According to HSE06 hybrid DFT, H-decorated In vacancy near the interface of amorphous HfO$_2$ on amorphous In$_2$O$_3$ (0.8 Å deep in a-In$_2$O$_3$, measured from interface 1) (remark: one site in one model; a metastable level; this method missed its lab check) has a Fermi level above the amorphous In$_2$O$_3$ VBM at which charge states +1 and 0 have equal formation energy of 1.03 eV.